Computed values

r²SCAN+rVV10 gives the Ag-for-Li substitution at a (112̄0)-plane 180° domain wall in the R3c phase of LiNbO₃ (the Y wall, charge 0, defect at (0.25, 0.25, 0.25) of the non-polar parent's rhombohedral cell, one defect per 82 Å² of wall) a shortest bond of Ag (at its best place at the wall) of 2.16 Å, a Bader charge of Ag (at its best place at the wall) of 0.68 e, a shortest bond of Ag (in its preferred domain) of 2.18 Å and a Bader charge of Ag (in its preferred domain) of 0.68 e.